Simulation summary

When Zr4Pt4SiGe3 [Pm] is calculated with DFT (r2SCAN), the E_mix (ref. ZrPtSi and ZrPtGe, both Pnma) is -3.315 meV/atom.